Simulation summary

At the r2SCAN meta-GGA level, WAs2O7 in P1 shows a net magnetic moment of 0.00 μB/atom.
At the the study of adsorption in HSE06+D4 (starting from r2SCAN+rVV10's structures) level, a ZnCd6Sb2Te4(1 0 -6) slab in C2 shows an adsorption energy of O by HSE06+D4 of 0.96 eV, an adsorption energy of S by HSE06+D4 of -0.67 eV and an adsorption energy of O less that of S by HSE06+D4 of 1.64 eV.
At the r2SCAN meta-GGA level, Zr12Li3O8N8 in P2/m shows a formation energy of -2.42 eV/atom.
At the r2SCAN meta-GGA level, a Ga9Ge2BiAs6(1 0 0) slab in C2 shows a surface energy of 0.53 J/m2.
According to r2SCAN meta-GGA, HfCa4O6 in R-3c has a net magnetic moment of 0.00 μB/atom.
At the the study of doping limits (r2SCAN, against HSE06's band edges) level, In6Mg6Li6Te17Se in P1 shows a p-type doping limit above the valence-band top of 0.96 eV, a n-type doping limit below the conduction-band bottom of 0.93 eV and a lower doping limit of 0.93 eV.
At the r2SCAN meta-GGA level, a Ta3TiSi2(0 0 1) slab in Cmmm shows a surface energy of 2.78 J/m2.
According to r2SCAN+U, scaled to measurement, Ta4CdCa3O14 in R-3m has an energy of Mn²⁺'s emission from r2SCAN+U of 2.49 eV.
At the r2SCAN meta-GGA level, a WYO4(-1 1 1) slab in P-1 shows an ionization energy of 4.92 eV.
According to r2SCAN meta-GGA, SrCu7Mn4Ge4PSe15 in P1 has a net magnetic moment of 0.00 μB/atom.
According to r2SCAN meta-GGA, a Ga2Ir5Ca2(11-29) slab in R-3m has a surface energy of 1.65 J/m2.
According to r2SCAN+rVV10, SnGe17As2 in R3m has a bulk modulus of 62 GPa.